DFT results

Within PBEsol on HSE06 geometries, the oxygen–gallium complex (O_N–Ga_Al) in w-aluminum nitride (charge 0, spin 1/2, about Cs symmetry, nucleus: Al with 4 N at 1.87 to 1.90 Å, 6.27 Å from the atom with the most spin, mean of 2 alike) (remark: this charge is never the stable one; rough, as it's sensitive to the k-mesh; the isotropic part lacks core polarization) is found to have an isotropic component of the aluminum-27 hyperfine interaction of 11.9 MHz and a ²⁷Al anisotropic hyperfine constant b (A∥ = a + 2b) of -0.12 MHz.